Simulation summary

crystal & space group & system & theory & remark & result & expt. \\
\hline
wurtz-stannite Ag$_{2}$CdGeS$_{4}$ & - & - & r²SCAN & - & volumetric mass density 4.78 g/cm³; energy relative to the most stable decomposition products -10 meV atom⁻¹; cohesive energy 3.26 eV atom⁻¹ & density = 4.8334 g/cm³ (orthorhombic, Pmn2_1, X-ray density) \\
CaLa$_{2}$S$_{4}$ (calcium lanthanum sulphide) & I$\bar{4}$2d, no. 122 & (100)-oriented surface & r²SCAN & may be polar & specific surface energy 1.00 J m⁻² & - \\
Co16InSi15 & Fm-3m & (331) surface & r²SCAN & - & specific surface energy 1.25 J m⁻² & - \\
ZrCuSiAs(112) surface & P4/nmm, no. 129 & - & r²SCAN & - & specific surface energy 1.40 J m⁻² & - \\
Ti4TaN4 & I4/m & interstitial Cl & r²SCAN & with one N atom pushed out of its site & change in cell volume induced by one extra chlorine atom 13.3 Å³ & - \\
Ba$_{2}$SiS$_{4}$ (barium orthothiosilicate) & P2$_{1}$/m, no. 11 & (10$\bar{1}$)-oriented surface & r2SCAN+rVV10 & - & specific surface energy 0.40 J m⁻² & - \\
CaTaO$_{2}$N (calcium tantalum oxynitride) & Pmc2$_{1}$, no. 26 & - & r²SCAN & - & net spin moment 0.00 μ_B/atom & - \\
AgI (silver monoiodide) & F$\bar{4}$3m, no. 216 & - & r2SCAN+rVV10, averaged at 300 K & - & average effective mass of holes 0.82 m_e & - \\
C14 ZrAl2 & P63/mmc & (20-23) surface & r²SCAN & - & specific surface energy 1.92 J m⁻² & - \\
LaAl3Ge3 & R-3 & - & r2SCAN+rVV10 & - & net spin moment 0.00 μ_B/atom & - \\
Y$_{2}$ZrPd$_{3}$Al$_{3}$ & Amm2, no. 38 & - & r2SCAN+rVV10 & - & E$_{f}$ -0.84 eV atom⁻¹ & - \\
Ho$_{2}$MgGe$_{2}$(301) surface & P4/mbm, no. 127 & - & r²SCAN & - & specific surface energy 1.36 J m⁻² & - \\
Pt$_{3}$B$_{2}$(11$\bar{2}$3) surface & R$\bar{3}$c, no. 167 & - & r²SCAN & - & work function φ 5.48 eV & - \\
Ca2AgInTe4 & I-42m & (101) surface & r2SCAN+rVV10 & - & specific surface energy 0.40 J m⁻² & - \\
η-Hf$_{3}$N$_{2}$ & R$\bar{3}$m, no. 166 & compare: mixture & RPBE against the same mixture relaxed again & - & RPBE reaction energy for formation from the competing phases -23 meV atom⁻¹ & - \\
monoclinic Zn$_9$Ni$_3$Tm & C2/m & - & r²SCAN & - & G 54 GPa; E 141 GPa & - \\